Calculated properties

a 2-atom Co cluster on bare Si(100), with buckled dimers (p(2×2)) was studied in r²SCAN+rVV10 (remark: this method missed its lab check; reactions weren't searched for, so a lower one may exist), where its relative energy of the surface-bond-cleaving geometry versus the lowest-lying intact geometry equals -1.98 eV.
Within r²SCAN+rVV10, a cluster of 2 Re atoms on a single layer of 1T-HfS2 (remark: this method missed its lab check; reactions weren't searched for, so a lower one may exist) is found to have a relative energy of the surface-bond-cleaving geometry versus the lowest-lying intact geometry of -2.32 eV.
Within r²SCAN+rVV10, Mn_6/NH-TiN(111) (full NH layer on the next N sites) (remark: an idealized termination; this method missed its lab check; reactions weren't searched for, so a lower one may exist) is found to have a relative energy of the surface-bond-cleaving geometry versus the lowest-lying intact geometry of -5.02 eV.
Within r²SCAN+rVV10, a cluster of 6 Pd atoms on a single layer of 1T-SnS2 (remark: this method missed its lab check; reactions weren't searched for, so a lower one may exist) is found to have a relative energy of the surface-bond-cleaving geometry versus the lowest-lying intact geometry of -1.24 eV.
Within r²SCAN+rVV10, Ta_4 on clean rutile TiO2(110) (remark: depends on the slab's thickness; this method missed its lab check; reactions weren't searched for, so a lower one may exist) is found to have a relative energy of the surface-bond-cleaving geometry versus the lowest-lying intact geometry of -1.14 eV.
Within r²SCAN+rVV10, a cluster of 6 Mg atoms on α-cristobalite SiO2(101) terminated by 2.4 OSi(CH3)3 and 2.4 OH groups per square nanometer (remark: this method missed its lab check; reactions weren't searched for, so a lower one may exist) is found to have a relative energy of the surface-bond-cleaving geometry versus the lowest-lying intact geometry of -3.74 eV.
a 6-atom Zn cluster on Ru(0001), with a quarter layer of O in hcp hollows (2×2) was studied in r²SCAN+rVV10 (remark: the slab's magnetism may be an artefact; this method missed its lab check; reactions weren't searched for, so a lower one may exist), where its relative energy of the surface-bond-cleaving geometry versus the lowest-lying intact geometry equals -0.70 eV.